DFT results

[SevenNet-0 (machine-learned potential)] NbSn2S4Se2 (space group C2/m), sheet, 1 layer (remark: doubtful: it includes the strain energy of another functional's geometry): ΔEf = -0.55 eV atom⁻¹
[DFT (r2SCAN)] Sc2Pd8Zn2In3Ga (space group Immm): ΔEf = -0.69 eV atom⁻¹
[PET-OMat-S (machine-learned potential)] LaGe (space group Cmcm): ΔEf = -0.86 eV atom⁻¹
[hybrid DFT (HSE06)] Pd6Ge2Sb (space group P-62m) (remark: doubtful: it includes the strain energy of another functional's geometry): ΔEf = -0.67 eV atom⁻¹
[BEEF-vdW] K2CuNbSe4 (space group Fddd) (remark: doubtful: it includes the strain energy of another functional's geometry): ΔEf = -0.96 eV atom⁻¹
[PET-MAD-S 1.6 (machine-learned potential)] In3GaP4 (space group Pm-3m): ΔEf = -0.05 eV atom⁻¹
[optB86b-vdW] BiTeSe4 (space group P2/m) (remark: doubtful: it includes the strain energy of another functional's geometry): ΔEf = -0.09 eV atom⁻¹
[vdW-DF2] Ca4Rh4SnSi2GeN4 (space group Pm) (remark: doubtful: it includes the strain energy of another functional's geometry): ΔEf = -0.78 eV atom⁻¹
[DFT-PBEsol] Ba4Mg4PbGe3 (space group I4mm): ΔEf = -0.56 eV atom⁻¹
[hybrid DFT (HSE06)] Zn4Si3GeAs8 (space group C2) (remark: doubtful: it includes the strain energy of another functional's geometry): ΔEf = -0.22 eV atom⁻¹
[PET-OMat-S (machine-learned potential)] HfTiTe6 (space group P1) (remark: doubtful: it includes the strain energy of another functional's geometry): ΔEf = -0.56 eV atom⁻¹
[DFT-PBEsol] TiRuSi (space group P-62m): ΔEf = -0.88 eV atom⁻¹
[hybrid DFT (HSE06)] V2CS (space group R-3m) (remark: doubtful: it includes the strain energy of another functional's geometry): ΔEf = -0.77 eV atom⁻¹
[WC] LiGaSeS (space group I212121) (remark: doubtful: it includes the strain energy of another functional's geometry): ΔEf = -1.00 eV atom⁻¹
[vdW-DF3-opt1] Cu2SiSe4 (space group I-42m) (remark: doubtful: it includes the strain energy of another functional's geometry): ΔEf = -0.20 eV atom⁻¹
[DFT-PBEsol] Cu2SiTe3 (space group Fdd2): ΔEf = -0.04 eV atom⁻¹